Calculated properties

formula	system	functional	remark	result
the aqueous cleavage of the In-O bond of InCl2(H2O)-OIn(OH)2(H2O) (a cluster model of In2O3) by F⁻	3 further explicit waters, etchant at 1 mol/L, a path on which the metal first binds the new group	LC-ωPBE-D3(BJ)/SMD//B3LYP-D4	this method missed its lab check; the metal has fewer neighbors than in many solids, so may react far more easily than its film; the metal may hold too few waters; ωB97M-V's barriers on metals are below measured ones; forms with a further bridge, which can be much lower, were left out	activation free energy at 25 °C (largest rise from the reactants or any earlier minimum) 40.9 kJ/mol; log10 of the per-bond transition state theory rate in s⁻¹ at 25 °C in 1 M etchant 5.6
baddeleyite (zirconia)	Ga_Zr-Ga_Zr, charge -1, spin 1/2, about C1 symmetry, nucleus: Ga with 4 O at 1.91 to 1.94 Å, part of the defect, 2.61 Å from the atom with the most spin	r2SCAN on HSE06 geometries	this charge is never the stable one	⁶⁹Ga quadrupole coupling constant 32.3 MHz; atomic spin population (Voronoi partitioning) -0.006 electrons